| Crystal | Space group | System | Functional | Remark | Mean Fermi velocity [×10⁵ m/s] |
|---|---|---|---|---|---|
| beta1-Cu3Al | Fm-3m | r2SCAN structure | r²SCAN | the lattice has imaginary phonons at 295 K in one or more functionals | 12.5 |
| AuMg3 | P63/mmc | r2SCAN-relaxed structure | PBEsol | - | 9.64 |
| NiAs-type CuSn | - | r2SCAN-relaxed structure | r²SCAN | - | 12.8 |
| NiScSi3 | Cmmm | r2SCAN-optimized geometry with lattice parameters c < a < b | PBEsol | - | 6.52 |
| Mg3Ru2 | P4132 | r2SCAN structure | r2SCAN + spin-orbit coupling | - | 2.97 |
| C2MoY | Pnma | r2SCAN-relaxed structure, b < a < c | LAK | - | 4.50 |
| Al4La | I4/mmm | r2SCAN-relaxed structure | PBEsol | - | 6.65 |
| MnP-type AsRh | - | r2SCAN-relaxed structure, b < a < c | r²SCAN | - | 4.21 |
| Li | Fm-3m | r2SCAN-relaxed structure | LAK | - | 9.67 |
| GeMoZr | Pnma | r2SCAN-relaxed structure, b < a < c | HSE06 | - | 5.00 |
| Ba3Pb5 | Cmcm | r2SCAN-relaxed structure, b < a < c | r²SCAN | - | 3.75 |
| NbNiTe5 | Cmcm | crystal structure from r²SCAN, cell edges a, b, c in order of increasing length | r2SCAN + spin-orbit coupling | without dispersion, so weakly bound layers or chains may lie too far apart | 5.66 |
| GeYZn | P63/mmc | r2SCAN-relaxed structure | HSE06 | - | 6.57 |
| NbNiP | Pnma | r2SCAN-relaxed structure, b < a < c | r2SCAN + spin-orbit coupling | - | 3.99 |
| Ge4LaRh6 | P-6m2 | r2SCAN-relaxed structure | PBEsol | - | 4.24 |
| Hg2Sn2Sr | C2/m | r²SCAN geometry, b < c < a setting | LAK | - | 7.21 |
| BiPd3 | Pmma | r2SCAN-relaxed structure, c < b < a | LAK | - | 5.09 |
| Ge2Ru2Y | I4/mmm | r2SCAN-relaxed structure | r2SCAN + spin-orbit coupling | - | 5.71 |
| CdO4Pd3 | Pm-3n | r2SCAN-relaxed structure | r²SCAN | it has a gap, or nearly one, in some functional, so may be no metal | 2.04 |
| hexagonal GePd2 | - | r2SCAN-relaxed structure | r2SCAN + spin-orbit coupling | - | 8.24 |
| YNiP | P63/mmc | r2SCAN structure | r²SCAN | - | 4.48 |
| HgTl | Pm-3m | r2SCAN-relaxed structure | LAK | - | 12.2 |
| Ba3Li4Sb4 | Immm | crystal structure from r²SCAN, cell edges a, b, c in order of increasing length | r²SCAN | without dispersion, so weakly bound layers or chains may lie too far apart; its Fermi surface is small, so slight doping could change this greatly; it has a gap, or nearly one, in some functional, so may be no metal | 2.76 |
| B3Cr5 | I4/mcm | r2SCAN-relaxed structure | r²SCAN | - | 3.35 |
| As4BaCu8 | I4/m | r2SCAN-relaxed structure | PBEsol | - | 4.87 |
| AuBiLi2 | F-43m | r2SCAN-relaxed structure | r²SCAN | the lattice has imaginary phonons at 295 K in one or more functionals | 9.69 |
| BaIr2P2 | I4/mmm | r2SCAN-relaxed structure | r²SCAN | - | 5.71 |
| hcp Sr | P63/mmc | r2SCAN structure | PBEsol | - | 3.77 |
| Pd3Se2Tl2 | R-3m | r2SCAN-relaxed structure | LAK | - | 4.08 |
| IrSnZr | P-62c | r2SCAN-relaxed structure | r²SCAN | - | 2.46 |
| Ag3BO3 | R32 | r2SCAN structure | PBEsol | the lattice has imaginary phonons at 295 K in one or more functionals | 3.25 |
| Hg2Pt | P4/mmm | r2SCAN-relaxed structure | r2SCAN + spin-orbit coupling | the lattice has imaginary phonons at 295 K in one or more functionals | 10.9 |